Within rev-vdW-DF2, adsorbed Al(CH$_3$)$_3$ on Me-amd-precovered (3.1 nm⁻²) Ru(0001) (1.59 nm² cell, Me-amd: N,N'-dimethylacetamidinate) (remark: this method missed its lab check on clean surfaces; a pose with a barely broken bond is lower; an adsorbed state may be short-lived; it may split as it lands; the clean surface's cell may differ in width; it binds differently on the clean surface) is found to have a ΔΔE_ads vs. clean surface (positive = weaker binding) of 1.39 eV.
Within DFT-PBEsol, Pt migration by the interstitial mechanism in alpha-quartz GeO2 in P3121 (path: the lowest for long-range travel along one line, charge +2) (remark: a rival form or path lies close; not checked against measurements) is found to have a pressure derivative of the migration barrier, dE_m/dP of 11.6 Å³, a slope of migration energy vs. tensile biaxial strain in the (001) plane of -47 meV/%, a min. dE_m/dε over orientations (uniaxial stress ∥ [100], tensile ε > 0) of -25 meV/% and a highest change in migration barrier per unit tensile strain over all orientations, uniaxial stress along [100] of 4 meV/%.
Within binary-encounter-Bethe (BEB) theory on G0W0 levels//ωB97X-D3(BJ), gaseous GeH3(hmds) (name: (bis(trimethylsilyl)amino)germane) (remark: not checked against measurements) is found to have an electron ionization (EI) cross-section peak energy of 68 eV.
Within HSE06-D3//r2SCAN+rVV10, CHF$_3$ on aminated monoclinic HfO$_2$(001) bearing 3.8 nm⁻² bridging NH$_2$ and 3.8 nm⁻² bridging OH (coverage 0.95 per nm², intact) (remark: not checked against measurements; the surface is metastable, as it has a lower form) is found to have an E$_{ads}$ (negative for stable adsorption) of -0.37 eV.
gaseous SiH(NiPr2) (name: (diisopropylamido)hydridosilicon) was studied in binary-encounter-Bethe (BEB) theory on G0W0 levels//ωB97X-D3(BJ) (remark: this method missed its lab check), where its maximum total ionisation cross section by electron impact equals 24.0 Å².
non-polar orthorhombic (Pbcn) HfO2 with Gd on 6.25% of the cation sites and compensating vacancies on 1.56% of the O sites (clamped to the polar phase's (111) plane at +2% biaxial strain, in its own lowest orientation, one quasi-random Hf30Gd2O63 cell) was studied in DFT-r2SCAN (remark: not checked against measurements), where its relative energy (polar Pca2_1 film = 0) equals 29.7 meV per formula unit.
Within r2SCAN+rVV10, a Si dangling bond (backed by three Si, a centre of the Pb family) near the interface of SiO$_2$/Si$_{0.75}$Ge$_{0.25}$(110) interface with the Si$_{0.75}$Ge$_{0.25}$ strained to Si (0.9 Å into the Si0.75Ge0.25 from interface 1, total charge 0, reaction: Si• + H2 → Si-H + H) (remark: one path at one site in one model; the same calculation in HSE06 missed its lab check) is found to have an asymptotic reaction energy (separated reactants to separated products) of 1.20 eV.
Within HISS, N on O's site next to interstitial H in bixbyite In2O3 in Ia-3 (net spin 1 μB at charge +1 and 0 μB at charge 0, in a metastable form at charge 0) (remark: one charge is never the lowest (negative U); such values missed their lab check) is found to have a ΔE$_{rel}$ at q = +1, initial geometry q = 0 of 1.17 eV, a Huang-Rhys parameter for charge state +1, from the relaxed geometry of charge state 0 of 36, a ħΩ (charge +1, +1/0 configuration coordinate) of 29 meV, a ΔE$_{rel}$ at q = 0, initial geometry q = +1 of 1.33 eV, a Huang-Rhys parameter for charge state 0, from the relaxed geometry of charge state +1 of 33 and a ħΩ (charge 0, +1/0 configuration coordinate) of 37 meV.
Within PBEsol on HSE06 geometries, Ca substituting for Al adjacent to a H interstitial defect (Ca$_\text{Al}$–H$_\text{i}$) in wurtzite aluminium nitride (charge -1, spin 1/2, about Cs symmetry, nucleus: Ca with 4 N at 2.19 to 2.24 Å and 1 H at 2.27 Å, part of the defect, 2.27 Å from the atom with the most spin) (remark: this charge is never the stable one) is found to have an eQV_zz/h for ⁴³Ca of -0.85 MHz and a site spin magnetisation (Voronoi-cell integration) of 0.004 electrons.
Within DFT-r2SCAN, an O atom (bonded to 2 Ga and 2 Zn; 3.67 Å from the defect) at an O vacancy holding one H (charge +1; as H on metal; the missing O was bonded to 3 Ga and 1 Zn; nearest metals Ga at 1.8 Å, Ga at 2.0 Å, Ga at 2.4 Å, Zn at 2.6 Å and Ga at 3.6 Å) in amorphous In-Ga-Zn-O (In:Ga:Zn = 1:4:1) (remark: not checked against measurements; a learned potential made the glass; without the cell's charged background, about 0.2 eV higher per unit of positive charge; with the core hole its sign may differ) is found to have an initial-state oxygen 1s core-electron binding energy minus its mean value in the film without defects of 0.54 eV and a defect-induced initial-state shift in the O 1s binding energy of the same atom of 0.01 eV.
An H atom (of a hydroxyl; nearest O at 0.977 and 1.99 Å; its O has Ga at 1.85 Å (which has 4 O), In at 2.27 Å (6 O), In at 2.40 Å (6 O)) at interstitial H (charge -1; as a hydroxyl; nearest metals Ga at 2.3 Å, In at 2.6 Å, In at 2.8 Å, Ga at 3.0 Å and In at 3.3 Å) in amorphous InGaO_x (In/Ga = 3/1) was studied in LAK on r2SCAN geometries (remark: such values missed their lab check, which had only other elements; a learned potential made the glass; the structure isn't a minimum in HSE06; it may ionize in a larger cell; metals trap two of the electrons, and in HSE06 such forms are almost never as stable as charge +1; includes a lasting rearrangement of the glass), where its C_Q(²H) equals 0.260 MHz and its EFG asymmetry parameter η equals 0.07.
Within HSE06-D3(BJ), the band of the Ru-C stretch of CH bonded to two C and Ru (2 modes per cell) at the reacting site after the step N-H* + RuCp2 → N-Ru(C5H5)* + CpH on β-Si3N4(0001) with 6.0 NH2 and 6.0 NH per nm² (1.5 nm² cell) (remark: the product may have lower forms) is found to have an average length of the bonds undergoing the stretching vibration of 2.110 Å.
Within r2SCAN ΔSCF on r2SCAN+rVV10 geometries, an O atom (in C12H10Co2O6; bonded to C; one of 5 alike) of reacted dicobalt hexacarbonyl tert-butylacetylene (rearranged) on half-monolayer (2×1) phase of O in triply coordinated sites on Mo(110) (coverage 0.55 per nm²) (remark: its lab check passed, but had no case like this; other products may be lower) is found to have an E$_B$(O 1s) (E$_F$ = 0, calibrated to one experimental line) of 532.46 eV.
An In atom (bonded to 5 O; to 6 O without the defect; 2.23 Å from the defect) at an O vacancy (charge +2; the missing O was bonded to 3 In; nearest metals In at 1.9 Å, In at 2.2 Å, In at 2.5 Å, In at 3.0 Å and In at 3.2 Å) in amorphous InZnO_x (In/Zn = 2/1) was studied in HSE06 on r2SCAN geometries (remark: such values missed their lab check, which had only other elements; a learned potential made the glass), where its ¹¹⁵In quadrupole coupling C_Q (eQV_zz/h) equals 288 MHz.
The band of the symmetric Si-N stretch of N bonded to two C and Si (mixed with the Si-C stretch of CH3 bonded to Si; symmetric N-C stretch of CH3 bonded to N; one mode per cell) at the reacting site after the step O-H* + SiMe2(NMe2)2 → O-SiMe(NMe2)2* + CH4 on α-cristobalite SiO$_2$(101) with a single-silanol density of 4.9 nm⁻² (1.6 nm² cell) was studied in r2SCAN+rVV10 (remark: the product may have lower forms; less sure, as it couples to atoms that were held), where its share of the assigned vibration in the band equals 37 %.
Er substituting for Al (Er$_\text{Al}$) in rhombohedral lanthanum aluminium oxide was studied in DD-RSH-CAM, where its 300 K emission peak width (FWHM) for capture of a CBM electron by the +1 charge state equals 0.78 eV.
Within rev-vdW-DF2, the reaction HI* → H* + I* on Rh(111) precovered with 7.0 Cl per nm² (1.01 nm² cell) (remark: not checked against measurements; an adsorbed state may be short-lived) is found to have a reaction energy with each species adsorbed separately of -0.91 eV.
Substitutional Li (Li$_\text{C}$) in diamond (carbon) (charge 0, spin 3/2, about C3v symmetry, nucleus: C with 4 C at 1.53 to 1.55 Å, 2.33 Å from the atom with the most spin, mean of 3 alike) was studied in DFT-HSE06, where its ¹³C Fermi contact term a equals 11.2 MHz, its anisotropic ¹³C HFC A$_{aniso}$ (A∥ = A$_{iso}$ + 2A_aniso) equals 2.08 MHz, its site spin magnetisation (Voronoi-cell integration) equals 0.044 electrons, its s-orbital spin population in the atom's PAW sphere equals 0.005 electrons and its p-orbital spin population in the atom's PAW sphere equals 0.029 electrons.
Within rev-vdW-DF2//r2SCAN+rVV10, the reaction Hf(acac)* + F* + Sn(acac)2(g) → Hf(acac)2* + SnF(acac)(g) at a top Hf atom (originally bonded to 6 F; already out on the surface, 6.3 Å from its lattice site) on fluorinated monoclinic HfO2(-111), with 18.3 F per nm² (in a rebuilt form of the surface, 1.31 nm² cell) (remark: not checked against measurements; the surface has many rebuilt forms, and lower ones may exist; the surface is metastable, as it has a lower form) is found to have a reaction energy of the ligand's uptake of -0.86 eV.
Vacancy-mediated S diffusion on the O sublattice in rutile tin(IV) oxide in No. 136 (path: the lowest for long-range travel along one line, charge +2) was studied in DFT-HSE06 (remark: a rival form or path lies close; not checked against measurements), where its pressure derivative of the migration barrier, dE_m/dP equals -0.4 Å³, its slope of migration energy vs. tensile biaxial strain in the (001) plane equals 80 meV/%, its min. dE_m/dε over orientations (uniaxial stress ∥ [100], tensile ε > 0) equals -64 meV/% and its highest change in migration barrier per unit tensile strain over all orientations, uniaxial stress along [100] equals 97 meV/%.
Within DFT-r2SCAN, an isolated [10-10] wire in vacuum, 0.74 nm in diameter, of Pd$_2$Al$_3$ in No. 164 (20 atoms per repeat, as Al12Pd8) (remark: this method missed its lab check on elements' work functions; partly reconstructed from the ideal cut; a lower structure may have been missed) is found to have a WF of 4.37 eV.
Within PBEsol ΔSCF on r2SCAN geometries, F substituting for O adjacent to F substituting for O (F$_\text{O}$–F$_\text{O}$) in cubic yttrium sesquioxide (charge 0, atom: F with 4 Y at 2.28 to 2.56 Å, 1 F at 2.48 Å and 3 O at 2.77 to 2.88 Å, part of the defect) (remark: such values missed their lab check, which had only other elements) is found to have a ΔE$_B$(F 1s) relative to F_O (q = +1) of -0.49 eV.
Within r2SCAN+rVV10//rev-vdW-DF2, adsorbed TaF$_4$ on the aluminum-terminated (110) surface of Al$_3$Ta already bearing 2.9 C$_2$H$_5$ per square nanometer (1.4 nm² cell) (remark: the same calculation in rev-vdW-DF2 missed its lab check on clean surfaces) is found to have an adsorption energy (negative values indicate binding) of -3.40 eV and a ΔΔE_ads vs. clean surface (positive = weaker binding) of -0.09 eV.
Within DFT-r2SCAN, a Zn atom (with a share of the trapped electrons; neighbours O at 1.91, 1.97 and 2.06 Å; nearest metal Ga at 2.52 Å; 2.91 Å from the defect) at interstitial H (charge -1; as a hydroxyl; nearest metals Ga at 2.4 Å, In at 2.8 Å, Zn at 2.9 Å, Zn at 3.0 Å and Ga at 3.6 Å) in amorphous In-Ga-Zn oxide (In:Ga:Zn = 3:2:1) (remark: a learned potential made the glass; it may ionize in a larger cell; metals trap two of the electrons, and in HSE06 such forms are almost never as stable as charge +1; includes a lasting rearrangement of the glass) is found to have an increase in s-electron count within the atomic sphere relative to the same atom without the defect of 0.07.
Within PBEsol on r2SCAN geometries, La diffusion by exchange with a vacancy in TaC (tantalum(IV) carbide) in No. 225 (on Ta's site, paired with a vacancy of Ta) (remark: not checked against measurements; activation energies built on it missed their lab check) is found to have a migration energy for three-dimensional diffusion of 5.13 eV and a highest transition-state energy among the impurity hops, referenced to the ground-state impurity–vacancy complex of 2.99 eV.
Na on W's site in W in Pm-3n (the lowest of the inequivalent sites) was studied in PBEsol on r2SCAN geometries (remark: not checked against measurements), where its dissolution energy of Na, referenced to bulk Na equals 4.37 eV.
A gain peak (mostly the symmetric Ge-H stretch of GeH2 bonded to two Ge) in the infrared difference spectrum (after less before, reacting groups only, field normal to the surface, 20 cm-1 line width) of the step Ge2H6(g) → Ge2H5* + H* (at the two atoms of one dimer (bare Ge and bare Ge)) on bare Si(001)-2×1 (2.4 nm² cell) was studied in r2SCAN+rVV10 (remark: the product may have lower forms), where its harmonic normal-mode frequency equals 2099 cm⁻¹.
Within DD-r2SCAN, Ga substituting for Si adjacent to S substituting for C (Ga$_\text{Si}$–S$_\text{C}$) in 4H-carborundum (in its lowest form at each charge) (remark: its two charges lie on unlike sites or axes; not checked against measurements) is found to have a (+/0) charge transition level above the VBM of 3.02 eV, a pressure dependence of the (+1/0) level above E$_V$, d(E$_T$ − E$_V$)/dP of 6 meV/GPa and a pressure dependence of the (+1/0) level depth below E$_C$, d(E$_C$ − E$_T$)/dP of -3 meV/GPa.
Within DFT-HSE06, a single O vacancy near where Al$_2$O$_3$ meets the As-terminated (001) face of In$_{0.5}$Ga$_{0.5}$As (3.6 Å into the amorphous Al2O3 from interface 2, the lower As-terminated (001) face of In0.5Ga0.5As against Al2O3, at a site bonded to 3 Al) (remark: one site in one model; one charge is only metastable; the glass itself may hold the carrier; includes a wider rearrangement of the stack; not converged with the cell's size; a lower structure may be missing; this method missed its lab check) is found to have an E(+2/0) − E$_V$, with E$_V$ of In$_{0.5}$Ga$_{0.5}$As of 0.96 eV, a conduction band minimum of In$_{0.5}$Ga$_{0.5}$As minus the (+2/0) charge transition level of -0.44 eV, an E$_t$ − E$_v$ (+2/0), a-Al$_2$O$_3$ of 4.68 eV and a trap depth below the conduction band of amorphous Al$_2$O$_3$, +2/0 transition of 0.75 eV.
A Zn atom (with a share of the trapped electrons; neighbours O at 1.95, 1.95 and 2.07 Å; nearest metal In at 2.68 Å; 1.95 Å from the defect) at an O vacancy (charge 0; the missing O was bonded to 2 In and 2 Zn; nearest metals In at 1.2 Å, Zn at 2.0 Å, In at 2.5 Å, Zn at 2.7 Å and Zn at 3.6 Å) in amorphous InZnO_x (In/Zn = 1/5) was studied in HSE06 on r2SCAN geometries (remark: such values missed their lab check; a learned potential made the glass), where its ⁶⁷Zn quadrupole coupling C_Q (eQV_zz/h) equals 18.7 MHz and its EFG asymmetry parameter η equals 0.76.
An O atom (in C4H10AlO4; bonded to C and Al; accepting 2 H bonds from O) of the adsorbed product of the step O-AlMe(OiPr)* + O3 → O-AlMe(OCMe2-OOOH)* (earlier: AlMe2(OiPr) monomer binds at O-H and loses Me as CH4) on surface-hydroxylated (0001) α-Al$_2$O$_3$ (areal density of bridging OH = 15.3 nm⁻²) (coverage 0.73 per nm²) was studied in HSE06 ΔSCF on r2SCAN+rVV10 geometries (remark: not checked against measurements; the product may have lower forms), where its O 1s CLS vs. the central O of C–O–Al in gaseous Me2AlOiPr equals -1.52 eV.
Within DFT-r2SCAN, O diffusion along the Σ27 (115)[1-10] symmetric tilt grain boundary in fcc Cu (remark: this method missed its lab check) is found to have an E$_{segr}$ vs the solute in its ground-state site in bulk Cu (<0 = bound) of -0.79 eV.